- Rb2WClI3Br2 (Cm): HSE (remark: doubtful: it includes the strain energy of another functional's geometry) energy of mixing from Rb2WClBr5 and Rb2WClI5 in the I4mm structure -11.55 meV/atom
- Rb2WClI4Br (I4mm): optB88-vdW (remark: doubtful: it includes the strain energy of another functional's geometry) energy of mixing from Rb2WClBr5 and Rb2WClI5 in the I4mm structure -1.798 meV/atom